Calculated properties

r²SCAN predicts that orthorhombic intermetallic La<sub>6</sub>Au<sub>5</sub>Ga (Immm, No. 71) has an average Bader volume of La of 23.1 Å³, an average Bader volume of Au of 31.2 Å³ and an average Bader volume of Ga of 28.2 Å³. r²SCAN+rVV10 gives AuC3NH5Cl (P21/m) an average Bader volume of N of 15.2 Å³, an average Bader volume of H of 6.0 Å³, an average Bader volume of Au of 27.3 Å³, an average Bader volume of C of 9.3 Å³ and an average Bader volume of Cl of 29.5 Å³. r²SCAN+rVV10 predicts that monoclinic C<sub>7</sub>H<sub>4</sub>ClFO (P2<sub>1</sub>/c, No. 14) has an average Bader volume of C of 9.6 Å³, an average Bader volume of H of 6.2 Å³, an average Bader volume of O of 17.6 Å³, an average Bader volume of Cl of 31.0 Å³ and an average Bader volume of F of 15.1 Å³. r²SCAN predicts that orthorhombic intermetallic YSc<sub>2</sub>Rh (Immm, No. 71) has an average Bader volume of Y of 22.5 Å³, an average Bader volume of Sc of 16.4 Å³ and an average Bader volume of Rh of 34.8 Å³. r²SCAN gives tetragonal intermetallic Ta<sub>5</sub>Mo<sub>4</sub>Zn (P4/mmm, No. 123) an average Bader volume of Ta of 15.7 Å³, an average Bader volume of Mo of 17.8 Å³ and an average Bader volume of Zn of 15.1 Å³. r²SCAN gives trigonal ordered CaPd<sub>2</sub>Ge<sub>0.5</sub>Si<sub>0.5</sub> (P-3m1, No. 164) an average Bader volume of Ca of 13.9 Å³, an average Bader volume of Pd of 22.1 Å³, an average Bader volume of Ge of 19.6 Å³ and an average Bader volume of Si of 18.7 Å³. r²SCAN predicts that LaGe3 (R-3m) has an average Bader volume of La of 21.9 Å³ and an average Bader volume of Ge of 22.0 Å³. r²SCAN+U gives triclinic NiVO<sub>3</sub> (nickel vanadium oxide) (P-1, No. 2) an average Bader volume of Ni of 8.6 Å³, an average Bader volume of V of 6.9 Å³ and an average Bader volume of O of 11.2 Å³. r²SCAN+rVV10 gives triclinic C<sub>28</sub>H<sub>20</sub>N<sub>2</sub>O<sub>4</sub> (P-1, No. 2) an average Bader volume of C of 10.3 Å³, an average Bader volume of H of 6.5 Å³, an average Bader volume of O of 16.4 Å³ and an average Bader volume of N of 15.1 Å³. r²SCAN gives monoclinic intermetallic La<sub>2</sub>RhAuZn (P2<sub>1</sub>/m, No. 11) an average Bader volume of La of 23.4 Å³, an average Bader volume of Rh of 24.0 Å³, an average Bader volume of Au of 31.6 Å³ and an average Bader volume of Zn of 17.7 Å³. r²SCAN+U gives triclinic SrZnFe(PO<sub>4</sub>)<sub>2</sub> (P-1, No. 2) an average Bader volume of Sr of 17.1 Å³, an average Bader volume of Zn of 9.8 Å³, an average Bader volume of Fe of 9.6 Å³, an average Bader volume of P of 2.8 Å³ and an average Bader volume of O of 14.2 Å³. r²SCAN predicts that monoclinic intermetallic TiMn<sub>4</sub>Ga (C2/m, No. 12) has an average Bader volume of Ti of 11.3 Å³, an average Bader volume of Mn of 14.7 Å³ and an average Bader volume of Ga of 17.4 Å³. r²SCAN gives tetragonal intermetallic V<sub>3</sub>MnFe<sub>2</sub> (P4/mmm, No. 123) an average Bader volume of V of 11.2 Å³, an average Bader volume of Mn of 14.9 Å³ and an average Bader volume of Fe of 15.1 Å³. r²SCAN gives monoclinic intermetallic Ca<sub>4</sub>MgAu (C2/c, No. 15) an average Bader volume of Ca of 21.3 Å³, an average Bader volume of Mg of 68.7 Å³ and an average Bader volume of Au of 47.1 Å³. r²SCAN predicts that monoclinic Hf<sub>2</sub>Zr<sub>4</sub>In<sub>3</sub>N<sub>3</sub> (hafnium zirconium indium nitride) (C2/c, No. 15) has an average Bader volume of Hf of 14.9 Å³, an average Bader volume of Zr of 14.8 Å³, an average Bader volume of In of 26.8 Å³ and an average Bader volume of N of 12.4 Å³. r²SCAN+U predicts that tetragonal CdFeNpO<sub>6</sub> (cadmium iron neptunium oxide) (P4<sub>2</sub>nm, No. 102) has an average Bader volume of Cd of 13.7 Å³, an average Bader volume of Fe of 7.8 Å³, an average Bader volume of Np of 13.3 Å³ and an average Bader volume of O of 13.3 Å³. r²SCAN+U+rVV10 gives triclinic FeRu<sub>2</sub>(CO)<sub>6</sub>Cl<sub>6</sub>·8H<sub>2</sub>O (P-1, No. 2) an average Bader volume of Fe of 9.6 Å³, an average Bader volume of Ru of 12.8 Å³, an average Bader volume of H of 2.1 Å³, an average Bader volume of C of 9.4 Å³, an average Bader volume of O of 18.2 Å³ and an average Bader volume of Cl of 30.6 Å³. r²SCAN predicts that tetragonal intermetallic VCoAl<sub>2</sub> (P4/mmm, No. 123) has an average Bader volume of V of 14.2 Å³, an average Bader volume of Co of 19.4 Å³ and an average Bader volume of Al of 8.7 Å³. r²SCAN gives hexagonal intermetallic Co<sub>7</sub>Rh (P-6m2, No. 187) an average Bader volume of Co of 10.7 Å³ and an average Bader volume of Rh of 14.5 Å³. r²SCAN gives monoclinic Sr<sub>5</sub>Ti<sub>2</sub>N<sub>6</sub> (strontium titanium nitride) (C2/c, No. 15) an average Bader volume of Sr of 19.3 Å³, an average Bader volume of Ti of 8.8 Å³ and an average Bader volume of N of 21.0 Å³. r²SCAN predicts that hexagonal FeTa<sub>4</sub>S<sub>8</sub> (iron tantalum sulfide) (P6<sub>3</sub>/mmc, No. 194) has an average Bader volume of Fe of 10.6 Å³, an average Bader volume of Ta of 12.9 Å³ and an average Bader volume of S of 21.7 Å³. r²SCAN predicts that tetragonal intermetallic Mg<sub>4</sub>RhPd (P4/mmm, No. 123) has an average Bader volume of Mg of 7.2 Å³, an average Bader volume of Rh of 38.2 Å³ and an average Bader volume of Pd of 37.1 Å³. r²SCAN predicts that tetragonal intermetallic La<sub>2</sub>Au<sub>4</sub>ZnGa<sub>3</sub> (P-4m2, No. 115) has an average Bader volume of La of 22.5 Å³, an average Bader volume of Au of 25.2 Å³, an average Bader volume of Zn of 14.8 Å³ and an average Bader volume of Ga of 15.7 Å³. r²SCAN predicts that orthorhombic intermetallic Hf<sub>3</sub>NbMn<sub>4</sub> (Pmmm, No. 47) has an average Bader volume of Hf of 15.7 Å³, an average Bader volume of Nb of 17.0 Å³ and an average Bader volume of Mn of 17.3 Å³. r²SCAN gives YPt2Ag (P4/mmm) an average Bader volume of Y of 12.8 Å³, an average Bader volume of Pt of 21.0 Å³ and an average Bader volume of Ag of 16.6 Å³. r²SCAN gives ThIr5 (P6/mmm) an average Bader volume of Th of 19.7 Å³ and an average Bader volume of Ir of 17.2 Å³. r²SCAN predicts that tetragonal MgNbGe (magnesium niobium germanide) (P4/nmm, No. 129) has an average Bader volume of Mg of 6.5 Å³, an average Bader volume of Nb of 18.1 Å³ and an average Bader volume of Ge of 31.4 Å³. r²SCAN predicts that Zr2Ni2As3 (C2/m) has an average Bader volume of Zr of 14.0 Å³, an average Bader volume of Ni of 12.8 Å³ and an average Bader volume of As of 21.1 Å³. r²SCAN predicts that Zr3PS3 (I4132) has an average Bader volume of Zr of 13.2 Å³, an average Bader volume of P of 22.5 Å³ and an average Bader volume of S of 26.5 Å³. r²SCAN gives orthorhombic intermetallic LaAgSn<sub>2</sub> (Cmcm, No. 63) an average Bader volume of La of 26.0 Å³, an average Bader volume of Ag of 22.6 Å³ and an average Bader volume of Sn of 29.5 Å³. r²SCAN+rVV10 predicts that orthorhombic SrYCuTeSe<sub>2</sub> (Cmcm, No. 63) has an average Bader volume of Sr of 19.9 Å³, an average Bader volume of Y of 15.3 Å³, an average Bader volume of Cu of 15.0 Å³, an average Bader volume of Te of 39.0 Å³ and an average Bader volume of Se of 35.1 Å³. r²SCAN predicts that rhombohedral Rb<sub>2</sub>Pb(OH)<sub>6</sub> (R-3, No. 148) has an average Bader volume of Rb of 24.6 Å³, an average Bader volume of Pb of 14.0 Å³, an average Bader volume of O of 16.8 Å³ and an average Bader volume of H of 2.1 Å³.